First-principles data

When the V_Cd (q = 0) defect in MgCdS2 (space group P-4m2, no. 115) (32-atom supercell) is calculated with MVS, the net spin magnetization integrated over the cell is 1.979 μB and the largest local spin magnetic moment μ_spin is 0.239 μB.

When the Zr_Mg defect in cubic Mg2Ge (on 1 of 16 sublattice sites) is calculated with AM05 (remark: doubtful: the moment doesn't fit the electron count, so bands are partly filled on this k-mesh), the net spin magnetization integrated over the cell is 1.414 μB and the largest local spin magnetic moment μ_spin is 0.353 μB.

We ran r²SCAN on the Cd_In defect in AgZn2InTe4 (space group I-42m, no. 121) (on 1 of 4 sublattice sites) (remark: doubtful) and found that its net spin magnetization integrated over the cell is 0.492 μB and its largest local spin magnetic moment μ_spin is 0.049 μB.

We ran GGA-PBEsol on a neutral P vacancy in BaTiP2S8 (space group P-3) (36-atom cell) (remark: doubtful: the moment doesn't fit the electron count, so bands are partly filled on this k-mesh) and found that its net spin magnetization integrated over the cell is 0.777 μB and its largest local spin magnetic moment μ_spin is 0.133 μB.

We ran GGA-PBEsol on the Cu_Mn defect in MnFeIr2Co2Ga2 (space group P-4m2, no. 115) (on 1 of 4 sublattice sites) (remark: doubtful) and found that its net spin magnetization integrated over the cell is 31.78 μB.

When the F_i (q = 0) defect in SrCoAsO6 (space group P312, no. 149) (27-atom supercell) is calculated with r²SCAN+rVV10, the net spin magnetization integrated over the cell is 3 μB and the largest local spin magnetic moment μ_spin is 1.207 μB.

When a neutral H interstitial in ScGe2TaO8 (space group I-4m2) (24-atom cell) is calculated with LDA, the net spin magnetization integrated over the cell is 0.972 μB.

When the Sn_As defect (site 1 of 2) in Al3As2Sb (space group P63mc, no. 186) (on 1 of 16 sublattice sites) is calculated with HLE16 (remark: doubtful: the moment doesn't fit the electron count, so bands are partly filled on this k-mesh), the net spin magnetization integrated over the cell is 0.556 μB and the largest local spin magnetic moment μ_spin is 0.131 μB.